Relaxed structures from a DFT study of the reaction O-Ti(NMe2)3* + O3 → O-Ti(NMe2)2(NMeCH2-OOOH)* (oxidant's insertion; following O-H* + Ti(NMe2)4 → O-Ti(NMe2)3* + HNMe2; the grafted Ti is bonded to one O of the surface) on hydroxylated anatase TiO2(001), with 4.7 terminal OH per nm²

They can include metastable forms and reference structures, such as a clean host or a free molecule. Learned potentials proposed many of the starting structures, and made any amorphous part.

A slab (C6H29N3O81Ti37), relaxed in r2SCAN+rVV10 with the first 63 atoms held:
156
Lattice="11.3252 0 0 0 11.3252 0 0 0 30" pbc="T T F"
H 8.209 0.358 6
H 1.219 0.565 6.51
H 5.074 3.08 6.616
O 7.602 0.597 6.709
H 11.316 2.146 6.725
O 0.296 0.587 6.818
O 3.492 0.589 6.821
H 3.692 1.567 6.768
H 7.426 2.144 6.76
O 11.254 3.138 6.788
O 4.137 3.077 6.883
O 7.269 3.125 6.881
O 0.017 5.879 7.621
O 3.733 5.895 7.627
O 7.56 5.909 7.598
O 11.28 9.149 7.622
O 3.805 9.166 7.598
O 7.571 9.197 7.658
Ti 11.31 4.165 8.206
Ti 3.755 10.856 8.22
Ti 7.536 10.867 8.233
Ti 3.772 4.221 8.28
Ti 7.527 4.213 8.252
Ti 11.322 10.812 8.269
Ti -0.001 7.499 8.414
Ti 3.772 7.538 8.405
Ti 7.549 7.511 8.417
O 9.453 11.131 8.65
O 5.666 11.151 8.643
O 1.91 3.917 8.657
O 9.411 4.004 8.693
O 5.644 4.198 8.778
O 5.663 7.532 8.775
O 9.434 7.519 8.785
O 1.884 7.566 8.78
O 1.871 10.9 8.752
O 3.765 3.738 10.233
O 7.541 3.722 10.218
O 11.323 3.737 10.187
O 7.551 11.246 10.197
O 11.315 11.25 10.237
O 3.781 11.277 10.204
O 3.774 7.502 10.328
O 7.546 7.479 10.333
O 11.324 7.494 10.337
Ti 1.874 3.714 10.639
Ti 9.431 3.734 10.633
Ti 5.655 11.305 10.639
Ti 9.438 11.298 10.65
Ti 5.659 3.75 10.664
Ti 1.887 7.501 10.727
Ti 5.658 7.518 10.728
Ti 9.437 7.51 10.728
Ti 1.89 11.271 10.658
O 1.876 1.839 11.058
O 5.665 1.846 11.06
O 9.434 1.844 11.06
O 1.883 5.615 11.093
O 5.657 5.632 11.125
O 9.435 5.617 11.103
O 1.894 9.389 11.119
O 5.66 9.404 11.093
O 9.427 9.398 11.096
O 5.654 11.303 12.627
O 9.433 11.28 12.602
O 1.886 3.725 12.671
O 5.65 3.729 12.689
O 9.433 3.722 12.685
O 1.901 7.507 12.681
O 5.667 7.525 12.696
O 9.411 7.508 12.692
O 1.885 11.294 12.655
Ti 1.888 9.413 13.037
Ti 5.663 9.422 13.031
Ti 9.426 9.403 13.029
Ti 9.434 1.833 13.068
Ti 1.885 1.86 13.102
Ti 5.652 1.854 13.105
Ti 1.908 5.606 13.107
Ti 5.669 5.604 13.126
Ti 9.404 5.584 13.125
O 3.776 9.44 13.428
O 7.546 9.449 13.435
O 11.319 9.399 13.423
O 7.545 1.848 13.513
O 11.323 1.826 13.505
O 3.787 5.617 13.549
O 11.32 5.62 13.536
O 3.76 1.837 13.559
O 7.536 5.607 13.571
O 9.441 1.369 14.946
O 1.908 5.935 15.03
O 1.887 9.394 14.983
O 5.659 9.433 14.984
O 9.434 9.43 14.985
O 5.676 1.624 15.052
O 1.842 1.692 15.089
O 5.649 5.848 15.111
O 9.425 5.827 15.089
Ti 11.323 9.381 15.338
Ti 3.773 9.454 15.344
Ti 7.548 9.443 15.361
Ti 7.559 1.413 15.469
Ti 11.307 1.357 15.462
Ti 3.769 1.465 15.54
Ti 0.006 6.049 15.464
Ti 3.779 6.111 15.533
Ti 7.542 6.083 15.596
O 11.312 7.738 16.111
O 3.779 7.789 16.123
O 0.038 11.024 16.134
O 3.751 11.079 16.139
O 7.547 7.795 16.155
O 7.525 11.062 16.176
O 7.872 2.593 16.77
O 0.134 4.915 16.845
O 3.813 2.531 16.931
O 10.867 2.479 16.867
H 7.686 3.562 16.911
H 11.261 3.921 16.864
H 9.904 2.508 17.039
H 3.773 3.521 17.046
O 3.656 5.105 17.065
O 7.512 5.155 17.11
H 3.043 5.365 17.782
H 0.981 5.217 18.207
H 10.311 7.453 18.232
H 6.064 7.662 18.307
H 9.974 5.703 18.374
H 4.392 7.164 18.581
C 9.989 6.66 18.916
O 1.504 5.451 19.022
Ti 7.511 5.519 19.035
H 6.193 3.155 19.132
C 5.362 7.301 19.069
H 7.499 1.977 19.255
O 0.957 6.753 19.338
H 8.707 9.002 19.28
N 8.732 6.906 19.51
C 7.048 2.847 19.745
N 5.833 6.064 19.668
H 5.252 8.09 19.824
N 8.008 3.928 19.887
O 11.012 6.572 19.962
H 9.722 2.726 20.111
H 3.94 5.261 20.137
C 8.568 8.239 20.058
H 7.569 8.345 20.477
C 9.199 3.55 20.616
C 4.897 5.504 20.615
H 6.662 2.536 20.725
H 9.883 4.395 20.699
H 9.296 8.429 20.851
H 5.305 4.599 21.064
H 4.686 6.22 21.42
H 8.945 3.209 21.628

A slab (C6H29N3O81Ti37), relaxed in r2SCAN+rVV10 with the first 63 atoms held:
156
Lattice="11.3252 0 0 0 11.3252 0 0 0 30" pbc="T T F"
H 8.209 0.358 6
H 1.219 0.565 6.51
H 5.074 3.08 6.616
O 7.602 0.597 6.709
H 11.316 2.146 6.725
O 0.296 0.587 6.818
O 3.492 0.589 6.821
H 3.692 1.567 6.768
H 7.426 2.144 6.76
O 11.254 3.138 6.788
O 4.137 3.077 6.883
O 7.269 3.125 6.881
O 0.017 5.879 7.621
O 3.733 5.895 7.627
O 7.56 5.909 7.598
O 11.28 9.149 7.622
O 3.805 9.166 7.598
O 7.571 9.197 7.658
Ti 11.31 4.165 8.206
Ti 3.755 10.856 8.22
Ti 7.536 10.867 8.233
Ti 3.772 4.221 8.28
Ti 7.527 4.213 8.252
Ti 11.322 10.812 8.269
Ti -0.001 7.499 8.414
Ti 3.772 7.538 8.405
Ti 7.549 7.511 8.417
O 9.453 11.131 8.65
O 5.666 11.151 8.643
O 1.91 3.917 8.657
O 9.411 4.004 8.693
O 5.644 4.198 8.778
O 5.663 7.532 8.775
O 9.434 7.519 8.785
O 1.884 7.566 8.78
O 1.871 10.9 8.752
O 3.765 3.738 10.233
O 7.541 3.722 10.218
O 11.323 3.737 10.187
O 7.551 11.246 10.197
O 11.315 11.25 10.237
O 3.781 11.277 10.204
O 3.774 7.502 10.328
O 7.546 7.479 10.333
O 11.324 7.494 10.337
Ti 1.874 3.714 10.639
Ti 9.431 3.734 10.633
Ti 5.655 11.305 10.639
Ti 9.438 11.298 10.65
Ti 5.659 3.75 10.664
Ti 1.887 7.501 10.727
Ti 5.658 7.518 10.728
Ti 9.437 7.51 10.728
Ti 1.89 11.271 10.658
O 1.876 1.839 11.058
O 5.665 1.846 11.06
O 9.434 1.844 11.06
O 1.883 5.615 11.093
O 5.657 5.632 11.125
O 9.435 5.617 11.103
O 1.894 9.389 11.119
O 5.66 9.404 11.093
O 9.427 9.398 11.096
O 5.654 11.303 12.627
O 9.435 11.28 12.603
O 1.887 3.726 12.671
O 5.65 3.729 12.69
O 9.434 3.722 12.686
O 1.903 7.507 12.681
O 5.668 7.525 12.696
O 9.411 7.508 12.692
O 1.885 11.294 12.655
Ti 1.889 9.412 13.037
Ti 5.663 9.421 13.031
Ti 9.427 9.404 13.029
Ti 9.433 1.834 13.068
Ti 1.883 1.86 13.102
Ti 5.65 1.853 13.105
Ti 1.91 5.606 13.107
Ti 5.669 5.603 13.125
Ti 9.406 5.584 13.124
O 3.776 9.441 13.429
O 11.32 9.396 13.424
O 7.546 9.451 13.435
O 7.545 1.848 13.513
O 11.323 1.826 13.505
O 3.787 5.618 13.549
O 11.321 5.622 13.536
O 3.76 1.836 13.559
O 7.536 5.607 13.57
O 9.442 1.371 14.947
O 1.909 5.934 15.031
O 1.888 9.393 14.984
O 5.659 9.434 14.985
O 9.434 9.431 14.985
O 5.676 1.621 15.051
O 1.843 1.691 15.089
O 5.65 5.846 15.112
O 9.425 5.829 15.087
Ti 11.323 9.38 15.339
Ti 3.773 9.455 15.345
Ti 7.548 9.444 15.36
Ti 7.56 1.414 15.468
Ti 11.308 1.356 15.462
Ti 3.77 1.465 15.54
Ti 0.007 6.05 15.464
Ti 3.78 6.111 15.536
Ti 7.543 6.084 15.594
O 11.312 7.737 16.114
O 3.78 7.789 16.123
O 0.039 11.023 16.133
O 3.751 11.079 16.14
O 7.547 7.796 16.153
O 7.526 11.063 16.176
O 7.869 2.594 16.769
O 0.128 4.915 16.845
O 3.815 2.533 16.929
O 10.871 2.478 16.869
H 7.689 3.564 16.909
H 11.259 3.92 16.865
H 9.909 2.505 17.044
H 3.775 3.523 17.046
O 3.658 5.108 17.068
O 7.52 5.158 17.11
H 3.042 5.365 17.785
H 0.982 5.224 18.198
H 10 5.794 18.319
H 10.312 7.554 18.311
H 6.091 7.657 18.302
H 4.415 7.179 18.585
C 10.003 6.705 18.932
O 1.515 5.448 19.01
Ti 7.519 5.518 19.034
H 6.19 3.168 19.107
C 5.388 7.309 19.07
H 7.482 1.977 19.252
O 0.974 6.744 19.355
N 8.745 6.89 19.547
H 8.697 8.998 19.482
C 7.032 2.852 19.734
N 5.849 6.073 19.676
H 5.289 8.107 19.819
N 8.001 3.924 19.888
O 11.027 6.551 19.971
H 9.687 2.697 20.169
H 3.946 5.311 20.171
C 8.569 8.175 20.198
C 9.171 3.54 20.647
C 4.916 5.531 20.636
H 7.571 8.236 20.627
H 6.627 2.548 20.708
H 9.868 4.375 20.725
H 9.298 8.31 21.001
H 5.311 4.616 21.075
H 4.733 6.248 21.446
H 8.892 3.225 21.661
